Computed values

We ran r2SCAN+rVV10 on TaF5 adsorbed on Ru(0001), with a full layer of H in fcc hollows (coverage 0.99 per nm², intact) and found that its net Bader charge on the adsorbate is -0.10 e and its work function change on adsorption is 0.07 eV.

We ran rev-vdW-DF2 on Rh(111) with adsorbed cyclo-C(CH2CH3)(O)CHCHCHCH and found that its net Bader charge on the adsorbate is -0.51 e, its work function change on adsorption (one adsorbate per 1.01 nm²) is -0.77 eV and its highest harmonic wavenumber of the adsorbate is 3055 cm-1.

When thiophene adsorbed on bare monoclinic HfO2(-111) (coverage 0.76 per nm², intact) is calculated with r2SCAN+rVV10, the net Bader charge on the adsorbate is 0.07 e and the vacuum level shift on adsorption is -0.49 eV.

We ran r2SCAN+rVV10 on HCHO adsorbed on the clean C54 TiSi2(001) surface (coverage 0.64 per nm², intact) (remark: the thin slab distorts; the surface is metastable, as it has a lower form) and found that its net Bader charge on the adsorbate is -1.55 e and its work function change on adsorption is -0.05 eV.

We ran r2SCAN+rVV10 on SnCl4 adsorbed on Ir(111)-(2×2)-O with 0.25 ML O in fcc hollows (coverage 0.98 per nm², intact) (remark: at best metastable, as a reacted form is lower in r2SCAN+rVV10) and found that its net Bader charge on the adsorbate is -0.21 e and its work function change on adsorption is 0.53 eV.

We ran r2SCAN+rVV10 on SiH3Cl adsorbed at the bare (110) facet of NiAl (coverage 1.08 per nm², intact) (remark: partly dissociated, with a bond stretched by over 18%; at best metastable, as a reacted form is lower in r2SCAN+rVV10) and found that its net Bader charge on the adsorbate is -0.28 e and its work function change on adsorption is -0.04 eV.

We ran r2SCAN+rVV10 on acetic acid adsorbed on α-cristobalite SiO2(101) with 4.9 F per nm² (coverage 0.61 per nm², intact) and found that its net Bader charge on the adsorbate is 0.02 e and its vacuum level shift on adsorption is -0.37 eV.

We ran rev-vdW-DF2 on adsorbed CCHCHCHCC on Mo(321) and found that its net Bader charge on the adsorbate is -2.56 e, its work function change on adsorption (one adsorbate per 1.11 nm²) is -0.27 eV and its highest harmonic wavenumber of the adsorbate is 3058 cm-1.